Calculated properties

monoclinic OsTlOCl$_4$ (C2/m, monoclinic) by r2SCAN -> mean density of states in a window of roughly ±0.2 eV centred on E$_F$ 0.408 states/eV per atom
rhombohedral Ta$_4$Ge$_3$Sn (R3m, rhombohedral) by r2SCAN -> mean density of states in a window of roughly ±0.2 eV centred on E$_F$ 0.649 states/eV per atom
SrPt2SiAl (I-4m2), on the lattice of SrPt2GaAl by HSE06 -> mean density of states in a window of roughly ±0.2 eV centred on E$_F$ 0.424 states/eV per atom
tetragonal Ta$_3$Nb$_4$ (I4/mmm, tetragonal), ε$_{biax}$ = +1.5% in the (110) plane, all other strains zero by PBEsol -> mean density of states in a window of roughly ±0.2 eV centred on E$_F$ 1.518 states/eV per atom, elastic strain energy 9.824 meV per atom, average in-plane normal stress (+ tensile, − compressive) 5.793 GPa
tetragonal V$_2$Ir$_3$ (I4/mmm, tetragonal) by AM05 -> mean density of states in a window of roughly ±0.2 eV centred on E$_F$ 1.482 states/eV per atom
triclinic MgCo$_4$Te$_2$Se$_3$ (P1, triclinic) by AM05 -> mean density of states in a window of roughly ±0.2 eV centred on E$_F$ 0.851 states/eV per atom, spin polarization around the Fermi energy 0.20 %, largest on-site spin moment 0.481 Bohr magnetons
rhombohedral Ga$_4$PAsSb$_2$ (R3m, rhombohedral) by MS-PBEl -> mean density of states in a window of roughly ±0.2 eV centred on E$_F$ 0.026 states/eV per atom
orthorhombic Pt$_2$Si (diplatinum silicide) (Immm, orthorhombic), at the lattice parameters of Cu$_2$Si by LDA -> mean density of states in a window of roughly ±0.2 eV centred on E$_F$ 0.587 states/eV per atom
tetragonal Cd$_9$Li (P4/mmm, tetragonal), at the lattice parameters of Ag$_9$Li by SOGGA -> mean density of states in a window of roughly ±0.2 eV centred on E$_F$ 0.291 states/eV per atom
tetragonal Ti$_2$Pt$_2$Ni$_2$InAl (P$\bar{4}$m2, tetragonal), under 9 GPa by vdW-DF3-opt2 -> mean density of states in a window of roughly ±0.2 eV centred on E$_F$ 0.792 states/eV per atom
cubic ScRhPdCd (F$\bar{4}$3m, cubic) by PBEsol -> mean density of states in a window of roughly ±0.2 eV centred on E$_F$ 0.548 states/eV per atom, mean Fermi speed 3.823 10⁵ m/s
tetragonal TiTa$_3$ (P4/nmm, tetragonal), at the lattice parameters of TiV$_3$ by r2SCAN -> mean density of states in a window of roughly ±0.2 eV centred on E$_F$ 1.233 states/eV per atom
orthorhombic Nb$_3$MoRu$_2$ (Cmmm, orthorhombic), ε$_{biax}$ = +1.5% in the (001) plane, all other strains zero by SOGGA -> mean density of states in a window of roughly ±0.2 eV centred on E$_F$ 0.766 states/eV per atom, elastic strain energy 11.22 meV per atom, average in-plane normal stress (+ tensile, − compressive) 8.153 GPa
rhombohedral In$_4$AlN$_4$Sb (R3m, rhombohedral) by HSE06 -> mean density of states in a window of roughly ±0.2 eV centred on E$_F$ 0.086 states/eV per atom
NbCuIn2 (P4/mmm) by HSE06 -> mean density of states in a window of roughly ±0.2 eV centred on E$_F$ 0.200 states/eV per atom, mean Fermi speed 7.813 10⁵ m/s, Hill-averaged shear modulus G$_H$ 65.30 GPa, VRH-averaged elastic modulus E 165.8 GPa, c$_{11}$ 198.7 GPa, c$_{12}$ 70.68 GPa
hexagonal Zr$_3$Ag$_2$AuAl$_3$ (P$\bar{6}$2m, hexagonal) by rMS-RPBEl -> mean density of states in a window of roughly ±0.2 eV centred on E$_F$ 0.565 states/eV per atom